| Compound | Space group | System | Functional | Remark | Result |
|---|---|---|---|---|---|
| PtNb3Ta | Cm, No. 8 | - | PBEsol | - | volume 17 Å³ per atom |
| Ga6Cu2YLa | Amm2, No. 38 | - | r2SCAN | - | volume 18 Å³ per atom |
| NbTa2N3 | Amm2, No. 38 | - | PBEsol | - | formation energy -1.3 eV per atom |
| CaBaSe2 | R-3m, No. 166 | - | PBEsol+D3 | - | volume 30 Å³ per atom |
| InPdNb3Hf | P1, No. 1 | - | PBEsol | - | volume 18 Å³ per atom |
| Pb4SSe2Te | R3m, No. 160 | -1.5% biaxial strain in the (11-20) plane | r2SCAN | - | energy relative to the unstrained cell 4.102 meV/atom; mean in-plane stress, positive in tension -1.499 GPa |
| AgMgSb | F-43m, No. 216 | - | WC | - | density of states within about 0.4 eV of the Fermi level 0.160 states/eV per atom |
| CsMgZnBO3Br2 | R3 | - | PBEsol | doubtful | hole mass (harmonic mean over directions) 2.302 m_e |